DFT results

formula & system & method & remark & C_Q (e²qQ/h) of ¹⁷O [MHz] & η$_{Q}$ \\
\hline
InGaZnO$_{4}$ (amorphous) & O atom (neighbours Ga at 1.82 Å (which has 4 O), Zn at 1.91 Å (4 O), In at 2.27 Å (6 O); 1.47 Å from the defect) at an O vacancy (charge +2; the missing O was bonded to 1 In and 2 Ga; nearest metals Ga at 1.9 Å, Ga at 2.2 Å, In at 2.3 Å, Zn at 2.8 Å and Zn at 2.9 Å) & DFT (r2SCAN) & such values missed their lab check; a learned potential made the glass & 4.38 & 0.45 \\